compound  space group  case  theory  remark  result
ordered Cd0.5Zn0.5WO4  P2  under biaxial strain of +1.6% in the (100) plane, other dimensions fixed  DFT (PBE)  -  strain energy Es 4.920 meV atom⁻¹; mean biaxial stress (tension positive) 3.799 GPa
Ag3AuCu2Sn2  R3m  -  MACE-MPA-0 (machine-learned potential)  -  lowest Γ-point phonon frequency excluding acoustic modes (imaginary reported as negative) 18.00 1/cm
CHfN2Zr2  P3m1  -  optB88-vdW  -  formation enthalpy -1.7 eV atom⁻¹
ClScTe  -  2D slab  DFT-LDA  without LO-TO splitting  top zone-centre optical mode 454 1/cm